compound & space group & case & functional & calculated energy gap of the cell's light-absorbing material [eV] \\
\hline
TlCu$_{12}$In$_6$Al$_5$S$_{24}$ & C2 & light: sun, lifetime: 1, gap: own, bands: semilocal & r2SCANh, with r2SCAN's spin-orbit correction & 1.49 \\